Computed values

| compound | system | functional | remark | longitudinal sound speed along c at open circuit [km/s] |
|---|---|---|---|---|
| lithium- and hafnium-codoped wurtzite GaN, with 8.33% and 16.7% of cation sites occupied, respectively | zero stress, one Ga36Hf8Li4N48 special quasirandom structure (SQS) | LDA | not checked against measurements | 6.36 |
| wurtzite AlN with Ca on 12.5% of the cation sites and Zr on 12.5% of the cation sites | stress-free, one quasi-random Al36Ca6Zr6N48 cell | PBEsol | - | 8.45 |
| w-Al0.75Sc0.25N:B with B at 8.33% of cation sites | (0001) film, +3% epitaxial strain, one Al32Sc12B4N48 SQS supercell | LDA | not checked against measurements | 8.61 |
| wurtzite AlN doped with Si (6.25% of cation sites), charge-compensated by cation vacancies (2.08% of cation sites) | (0001) film, 0% epitaxial strain, one Al44Si3N48 SQS supercell | LDA | not checked against measurements | 10.85 |
| wurtzite AlN alloyed with B at 25% of cation sites, where B-containing and B-free basal cation planes alternate | supercell of Al36B12N48, σ_ij = 0 for all components | HSE06 | - | 11.79 |
| wurtzite Al0.67Sc0.33N with Be on 4.17% of the cation sites and O on 4.17% of the anion sites | stress-free, one quasi-random Al30Sc16Be2N46O2 cell | HSE06 | - | 8.83 |
| calcium- and silicon-codoped wurtzite GaN, with 4.17% and 4.17% of cation sites occupied, respectively | zero stress, one Ga44Ca2Si2N48 special quasirandom structure (SQS) | LDA | not checked against measurements | 8.03 |
| zinc- and titanium-codoped wurtzite AlN, with 25% and 25% of cation sites occupied, respectively | zero stress, one Al24Zn12Ti12N48 special quasirandom structure (SQS) | PBEsol | - | 8.07 |
| wurtzite AlN with Sr on 4.17% of the cation sites and Si on 4.17% of the cation sites | stress-free, one quasi-random Al44Sr2Si2N48 cell | HSE06 | - | 10.63 |
| beryllium- and silicon-codoped wurtzite AlN, with 8.33% and 8.33% of cation sites occupied, respectively | zero stress, one Al40Be4Si4N48 special quasirandom structure (SQS) | HSE06 | - | 11.03 |
| w-Al0.75Sc0.25N:Gd with Gd at 4.17% of cation sites | zero stress, one Al34Sc12Gd2N48 special quasirandom structure (SQS) | LDA | - | 8.59 |
| wurtzite Al0.75Sc0.25N with In on 2.08% of the cation sites | stress-free, one quasi-random Al35Sc12InN48 cell | r2SCAN+rVV10 | - | 9.25 |
| wurtzite Zn0.67Mg0.33O doped with Hf (2.08% of cation sites), charge-compensated by cation vacancies (2.08% of cation sites) | zero stress, one Zn30Mg16HfO48 special quasirandom structure (SQS) | PBEsol | not checked against measurements | 5.99 |
| wurtzite GaN with Sc on 41.7% of the cation sites | (0001) film at +1% biaxial strain, one quasi-random Ga28Sc20N48 cell | PBEsol | not checked against measurements | 6.52 |
| calcium- and titanium-codoped wurtzite AlN, with 8.33% and 8.33% of cation sites occupied, respectively | (0001) film, +2% epitaxial strain, one Al40Ca4Ti4N48 SQS supercell | PBEsol | not checked against measurements | 9.13 |
| wurtzite AlN with Sb on 33.3% of the cation sites | stress-free, one quasi-random Al32Sb16N48 cell | r²SCAN | the gap is narrow, which makes responses unsure | 7.33 |
| wurtzite Al0.67Sc0.33N with Y on 8.33% of the cation sites | (0001) film at -1% biaxial strain, one quasi-random Al28Sc16Y4N48 cell | r²SCAN | not checked against measurements | 8.47 |
| w-GaN:La with La at 33.3% of cation sites | (0001) film, +1% epitaxial strain, one Ga32La16N48 SQS supercell | r2SCAN+rVV10 | not checked against measurements | 5.77 |
| wurtzite GaN with B on 4.17% of the cation sites | (0001) film at +1% biaxial strain, one quasi-random Ga46B2N48 cell | r2SCAN+rVV10 | not checked against measurements | 8.16 |
| w-AlN:Sc with Sc at 41.7% of cation sites | (0001) film, -1% epitaxial strain, one Al28Sc20N48 SQS supercell | LDA | not checked against measurements | 8.12 |
| magnesium- and niobium-codoped wurtzite GaN, with 25% and 12.5% of cation sites occupied, respectively | zero stress, one Ga30Mg12Nb6N48 special quasirandom structure (SQS) | r²SCAN | not checked against measurements | 7.23 |
| wurtzite Al0.75Sc0.25N with Zn on 4.17% of the cation sites and Hf on 4.17% of the cation sites | stress-free, one quasi-random Al32Sc12Hf2Zn2N48 cell | LDA | - | 8.24 |
| w-Al0.67Sc0.33N:Lu with Lu at 2.08% of cation sites | zero stress, one Al31Sc16LuN48 special quasirandom structure (SQS) | r²SCAN | - | 8.52 |
| w-GaN:Y with Y at 8.33% of cation sites | (0001) film, 0% epitaxial strain, one Ga44Y4N48 SQS supercell | LDA | not checked against measurements | 7.52 |